Compound; Space group; Case; Functional; Remark; Result
VFe4Au; F-43m, No. 216; -; LDA; doubtful; "mean density of states in a window of roughly ±0.4 eV centred on E_F 0.826 states/eV per atom; spin polarization around the Fermi energy -9.59 %; largest atomic spin magnetic moment 1.691 μB"
Ta3MoZn8; P3m1, No. 156; -; HSE06; -; mean density of states in a window of roughly ±0.4 eV centred on E_F 0.268 states/eV per atom
Y4GaTeSe2; P2/m; -; vdW-DF3-opt2; -; mean density of states in a window of roughly ±0.4 eV centred on E_F 0.395 states/eV per atom
NiZnAs; F-43m; -; LDA; -; mean density of states in a window of roughly ±0.4 eV centred on E_F 0.411 states/eV per atom
TaSb; P213, No. 198; -; PBEsol; -; "mean density of states in a window of roughly ±0.4 eV centred on E_F 0.684 states/eV per atom; modulus of rigidity (Hill average) 72.67 GPa; Young's modulus (Voigt–Reuss–Hill average) 189.3 GPa; elastic constant C11 262.8 GPa; elastic constant C12 108.3 GPa; elastic constant C44 69.76 GPa"
rhombohedral antimony; R-3m, No. 166; Nb_Sb, 1 of 54 replaced; optB86b-vdW; -; mean density of states in a window of roughly ±0.4 eV centred on E_F 0.295 states/eV per atom
Sr2Ir4SnSb3; P-4m2, No. 115; V_Sr^{0}, periodic cell with 30 atoms; optB88-vdW; -; mean density of states in a window of roughly ±0.4 eV centred on E_F 0.576 states/eV per atom
ScPt2Sn; P63/mmc, No. 194; Sc_i^{0}, periodic cell with 32 atoms; HSE12s; -; mean density of states in a window of roughly ±0.4 eV centred on E_F 0.238 states/eV per atom